Simulation summary

| compound | case | theory | hole mass (harmonic mean over directions) [m_e] |
|---|---|---|---|
| CdSeMoO6 | 2D sheet, under an in-plane biaxial strain of +1.5% | rSCAN | 2.333 |